Computed values

With vdW-DF3-opt2, we obtain for cubic MgS2 in No. 205 (biaxial ε_∥ = -2%, (001) plane) an energy relative to the unstrained structure of 6.832 meV per atom and a direction-averaged in-plane stress σ_ip (positive for tension) of -3.003 GPa.

With DFT (PBEsol), we obtain for Ba3Lu4O9 in R3 (+0.75% uniaxial strain along [1-100]) an energy relative to the unstrained structure of 0.444 meV per atom and a uniaxial tensile stress (negative in compression) of 1.200 GPa.

With PBEsol+D3, we obtain for tetragonal Zn2CaSSe2 in No. 119 a calculated band-gap energy of 1.8 eV.

Calculations on tetragonal AgNb2 in No. 140 (constrained to the Nb2Pd lattice) with AM05 (remark: doubtful: the average over energy may be far from the value at the Fermi level itself, and can even change the other way) yield an electronic density of states near the Fermi level (within about 0.2 eV) of 1.101 states/eV per atom.

Calculations on tetragonal Li2NaN in No. 119 with MACE-MPA-0 (machine-learned potential) yield an isotropic shear modulus μ (Hill approximation) of 15.65 GPa, a Hill Young's modulus E_H of 39.65 GPa and an isotropic Poisson ratio (VRH) of 0.267.

With HSE06+D3, we obtain for monoclinic GaAlIn2S2Se2 in No. 6 a calculated density of 4.373 g/cm3, a ⟨d_NN⟩ of 2.439 Å, a unit-cell parameter a of 6.609 Å, a cell parameter along the b axis of 3.804 Å, a c-axis length of 8.607 Å and a lattice angle β of the conventional cell of 105.8 degrees.

Calculations on tetragonal ordered Rb2S0.5Se0.5 in No. 123 ((001)-plane biaxial strain: +1%, cell clamped out of plane) with WC (remark: without LO-TO splitting) yield a highest optical phonon frequency at Γ of 152 1/cm.

With r2SCAN meta-GGA, we obtain for orthorhombic Al3InSb2As2 in No. 38 a ΔH_f of -0.4 eV atom⁻¹.

Calculations on HfAgSi in P-6m2 with PBEsol+SOC yield a calculated band-gap energy of 0.0 eV.

Calculations on orthorhombic RhCa2Si in No. 38 with DFT (PBEsol) yield a ΔH_f of -0.6 eV atom⁻¹.

Calculations on trigonal Bi2Cu2LaBa in No. 164 with revTPSS (remark: doubtful: it includes the strain energy of another functional's geometry) yield a ΔH_f of -0.5 eV atom⁻¹.

With r2SCAN meta-GGA, we obtain for orthorhombic MoTi3 in No. 38 a cell volume per atom of 17 Å^3/atom.